Calculated properties

## Al2O3 on (0001)-oriented GaN, Ga atom (bonded to 4 N at 1.85 to 1.98 Å; 3.1 Å from the defect's centre; 4.2 Å into the GaN from the interface at the N face (000-1) of GaN) at a Ga vacancy (charge -2; spin moment 1 μB; 4.2 Å into the GaN from the interface at the N face (000-1) of GaN) in a stack
PBEsol ΔSCF on HSE06 geometries results
remark: atoms' shifts narrowly missed their lab check; one small model of the interface; the glass has partly ordered
Ga 2p chemical shift due to initial-state effects, relative to the same atom in the defect-free system: -0.94 eV
core-hole screening contribution to the Ga 2p shift with respect to the same atom in the absence of the defect: -0.09 eV